{"formula": "In2GaAs3", "sg": "I-4m2", "case": "electrons in the conduction band", "xc": "r2SCAN with spin–orbit coupling", "remark": "The undoped crystal's own electrons and holes change the coefficient by 10 μV/K or more up to 10¹⁸ per cm³ at 600 K and up to 10¹⁸ at 900 K, and the second set's often at heavier doping and lower temperature too. Those values hang on the gap, and on giving electrons and holes the same relaxation time. r2SCAN usually makes a gap too narrow. HSE06 gives these bands a gap of 0.49 eV", "maximum power factor per unit relaxation time (PF/τ) for Seebeck magnitudes ≥ 100 μV/K at 600 K [×10¹⁰ W/(m K² s)]": 1.6, "maximum power factor per unit relaxation time (PF/τ) for Seebeck magnitudes ≥ 100 μV/K at 900 K [×10¹⁰ W/(m K² s)]": 3.3}
{"formula": "ZnMnTe2", "sg": "R3m", "case": "300 K", "xc": "r2SCAN+rVV10", "third-order anharmonic force in classically sampled thermal configurations as a percent of the harmonic force": 23, "4ph percentage of the scattering rate of heat-carrying modes": 28, "wave-like tunneling share of κL in percent": 1}
{"formula": "CaTi5O11", "sg": "Pnma", "xc": "DFT-r2SCAN", "vibrational frequency with the highest IR intensity [cm⁻¹]": 435, "intensity of the strongest IR band [km/mol]": 3874, "total infrared intensity [km/mol]": 32321, "highest longitudinal-optic (LO) polar mode frequency [cm⁻¹]": 922}
{"formula": "InAsTe3", "sg": "P21/m", "xc": "r2SCAN+rVV10", "mean force-constant self-term for In [N/m]": 73, "mean force-constant self-term for As [N/m]": 72, "mean force-constant self-term for Te [N/m]": 75}
{"formula": "ferrous aluminate", "sg": "I41/amd", "xc": "r2SCAN+U and HSE06", "vibrational frequency with the highest IR intensity [cm⁻¹]": 463, "intensity of the strongest IR band [km/mol]": 2120, "total infrared intensity [km/mol]": 5507, "highest longitudinal-optic (LO) polar mode frequency [cm⁻¹]": 823}
{"formula": "CoGe(BO3)2", "sg": "R-3", "case": "600 K", "xc": "r2SCAN+U", "wavenumber below which modes carry 50% of the heat in a polycrystal with 100 nm grains [cm⁻¹]": 131, "wavenumber below which modes carry 90% of the heat in a polycrystal with 100 nm grains [cm⁻¹]": 331}
{"formula": "SrCu2SiSe4", "sg": "I222", "xc": "r2SCAN with spin–orbit coupling", "remark": "The undoped crystal's own electrons and holes change the coefficient by 10 μV/K or more up to 10¹⁸ per cm³ at 900 K, and the second set's often at heavier doping and lower temperature too. Those values hang on the gap, and on giving electrons and holes the same relaxation time. r2SCAN usually makes a gap too narrow. HSE06 gives these bands a gap of 1.31 eV", "Seebeck coefficient at zero doping and T = 300 K [uV/K]": -60, "Seebeck coefficient at zero doping and T = 600 K [uV/K]": -40, "Seebeck coefficient at zero doping and T = 900 K [uV/K]": -36}
{"formula": "CaTiTeO6", "sg": "P312", "case": "300 K", "xc": "DFT-r2SCAN", "lattice contribution to the thermal conductivity along a within one grain of size 100 nm [W m⁻¹ K⁻¹]": 5.8, "b-axis κph within one 100 nm crystallite [W m⁻¹ K⁻¹]": 5.8, "κL along c in a single 100 nm grain [W m⁻¹ K⁻¹]": 3.1}
{"formula": "dirubidium rhodizonate", "sg": "C2/m", "xc": "DFT-HSE06", "ion-clamped dielectric constant": 3.46, "n": 1.86, "n_max − n_min": 0.543, "normal-incidence reflectance below the band gap": 0.090, "optical polarizability [Å³ per formula unit]": 10.5}
{"formula": "La3YSc4O12", "sg": "Pm", "xc": "DFT-r2SCAN", "remark": "signs depend on the cell's orientation", "e31 [C/m²]": -0.02, "e32 [C/m²]": -0.09, "e33 [C/m²]": -0.30, "e35 [C/m²]": -0.06}
{"formula": "Sr2AuRhO6", "sg": "C2/m", "xc": "PBEsol+U", "ion-clamped dielectric constant": 9.58, "ionic permittivity": 8.48, "n": 3.09, "n_max − n_min": 0.726, "normal-incidence reflectance below the band gap": 0.262, "optical polarizability [Å³ per formula unit]": 24.0}
{"formula": "MnIn2O4", "sg": "Fd-3m", "xc": "r2SCAN+U", "volume [Å³/atom]": 13.2}
{"formula": "CsI2Br", "sg": "Pnma", "xc": "r2SCAN and r2SCAN+rVV10", "static dielectric constant": 7.2}
{"formula": "FeGe4P4", "sg": "P1", "xc": "DFT-r2SCAN", "valence-band Fröhlich constant": 0.336, "polaron binding energy for holes [meV]": 13, "hole-polaron mass m_pol [m0]": 2.4, "mean polar LO phonon energy [meV]": 38}
{"formula": "CaO3", "sg": "Aea2", "xc": "DFT-r2SCAN", "upper-bound estimate of the polarization reversal barrier Eb [meV per atom]": 374, "upper bound on the polar well depth [meV per atom]": 256, "upper limit on the intrinsic ferroelectric switching field Esw [MV/cm]": 211, "nonpolar reference energy per atom above the polar state [meV per atom]": 374}
{"formula": "Lu2ZnO4", "sg": "C2/m", "xc": "DFT-r2SCAN", "formation enthalpy [eV atom⁻¹]": -3.15}
{"formula": "BaAg2SiTe3Se", "sg": "P1", "xc": "HSE06 with spin–orbit coupling", "Seebeck coefficient S of the undoped material in its most conductive direction at 300 K [uV/K]": 231, "Seebeck coefficient S of the undoped material in its most conductive direction at 600 K [uV/K]": 131, "Seebeck coefficient S of the undoped material in its most conductive direction at 900 K [uV/K]": 97, "S (undoped, second-best conducting axis, 300 K) [uV/K]": 117, "S (undoped, second-best conducting axis, 600 K) [uV/K]": 64, "S (undoped, second-best conducting axis, 900 K) [uV/K]": 45}
{"formula": "SrZnOTe", "sg": "P63mc", "xc": "DFT-r2SCAN", "highest longitudinal-optic (LO) polar mode frequency [cm⁻¹]": 583}
{"formula": "luzonite Ga3AlAs4", "xc": "DFT-r2SCAN", "gravimetric heat capacity (T = 300 K) [J g⁻¹ K⁻¹]": 0.343}
{"formula": "La2ScTiO6", "sg": "P21/c", "xc": "r2SCAN+U", "lattice vibrational free energy at 50 K [meV per atom]": 57, "lattice vibrational free energy at 100 K [meV per atom]": 55, "lattice vibrational free energy at 200 K [meV per atom]": 45, "lattice vibrational free energy at 298 K [meV per atom]": 27, "lattice vibrational free energy at 600 K [meV per atom]": -67, "lattice vibrational free energy at 1000 K [meV per atom]": -249}
{"formula": "Zn2TeSe", "sg": "R3m", "xc": "r2SCAN and r2SCAN+rVV10", "refractive index for light polarized perpendicular to the c axis": 2.686, "refractive index for light polarized along the c axis": 2.689}
{"formula": "Ba2SrTi2O7", "sg": "I4/mmm", "case": "holes", "xc": "HSE06 with spin–orbit coupling", "thermoelectric power at 600 K and a carrier density of 1e+18 cm⁻³ [uV/K]": 855, "thermoelectric power at 600 K and a carrier density of 1e+19 cm⁻³ [uV/K]": 657, "thermoelectric power at 600 K and a carrier density of 1e+20 cm⁻³ [uV/K]": 459, "thermoelectric power at 600 K and a carrier density of 1e+21 cm⁻³ [uV/K]": 260}
{"formula": "Cr5(PO4)4", "sg": "P-1", "xc": "DFT-HSE06", "ion-clamped dielectric constant": 3.11, "n": 1.76, "n_max − n_min": 0.048, "normal-incidence reflectance below the band gap": 0.076, "optical polarizability [Å³ per formula unit]": 29.5}
{"formula": "MgZnO2", "sg": "P3m1", "case": "holes", "xc": "HSE06 with spin–orbit coupling", "max. power factor/τ (T = 300 K) [×10¹⁰ W/(m K² s)]": 19, "max. power factor/τ (T = 600 K) [×10¹⁰ W/(m K² s)]": 40, "max. power factor/τ (T = 900 K) [×10¹⁰ W/(m K² s)]": 57}